DFT results

Crystal & Case & Functional & Remark & Overall reaction energy, normalized per atom removed [eV] \\
\hline
sixfold-coordinated site on the α-AlF$_3$ (01$\bar{1}$2) surface & reaction Al* + 3 F* + NH3(g) → Al vacancy + AlF2(NH2)(g) + HF(g) at a top Al atom (originally bonded to 6 F), 1.92 nm² cell & r²SCAN+rVV10 & this method missed its lab check on which materials etch & 6.62 \\